DFT results

chalcopyrite SnBeAs₂, point defect Hᵢ; r2SCAN, against HSE06's band edges; donor ionisation energy (EC − ED) 0.41 eV; defect acceptor level above the valence band edge 0.92 eV; min(ET − EV, EC − ET) for the deepest defect level 0.41 eV; formation energy of H_i⁺ at the VBM relative to H₂ gas 1.31 eV
InLi₅O₄ (101) [Pmmn]; RPBE (remark: relaxed again to a volume 8% larger than its try's); ΔE_H (RPBE) 0.28 eV